a freestanding (100)-oriented tetragonal ZrO$_2$ (P42/nmc) thin film with a thickness of 8 cation layers (orientation referred to a 3.6 Å × 3.6 Å × 5.2 Å cell, in-plane strain ε$_{xx}$ = ε$_{yy}$ = -1.5%, uncovered faces) was studied in r2SCAN+rVV10 (remark: not checked against measurements; the film left that phase as it relaxed, and what it became depends on the search), where its mean surface M–(μ_3-O) bond distance equals 2.14 angstrom and its average Bader charge on surface O atoms bonded to 3 cations equals -1.31 e.
a Pca2_1 Hf$_{0.5}$Zr$_{0.5}$O$_2$ (101) slab in vacuum (8 cation layers) (1 H$_2$O adsorbed for every 37 Å² of each face, alternately stacked Hf and Zr planes, polar direction parallel to c) was studied in r2SCAN+rVV10 (remark: not checked against measurements; it may have no barrier to the lower form; only metastable), where its average bond length d$_{avg}$ of O coordinated to 3 metal atoms at the surface with positive polarization charge equals 2.12 angstrom, its mean Bader partial charge on oxygen atoms bridging 3 cations at the face toward which the polarization points equals -1.31 e, its average M–OH bond length for OH attached to 1 metal center at the P+ surface equals 2.01 angstrom, its average Bader charge of OH coordinated to 1 cation on the positively polarized surface equals -0.68 e, its average cation–OH bond length for 2-fold coordinated OH on the positive polar surface equals 2.20 angstrom and its average net Bader charge of 2-fold cation-coordinated OH at the positive polar surface equals -0.70 e.
Within r2SCAN+rVV10, a free-standing (111) film of 5 cation layers cut from polar orthorhombic (Pca21) HfO2 (polar axis c, with 2 H2O taken up on each face and 1 × (H⁺ taken off on the positive face and H⁺ added on the negative face) per 45 Å² cell) (remark: not checked against measurements) is found to have a mean cation–O bond length for 3-coordinate O on the negatively polarized surface of 2.12 angstrom, an average net Bader charge of O with 3 cation neighbors at the P− surface of -1.32 e, a mean cation–O bond length for 4-coordinate O on the negatively polarized surface of 2.17 angstrom, an average net Bader charge of O with 4 cation neighbors at the P− surface of -1.34 e, a mean bond distance of OH with 1 neighboring cation at the surface with negative polarization charge of 2.08 angstrom and an average net Bader charge of 1-fold cation-coordinated OH at the negative polar surface of -0.69 e.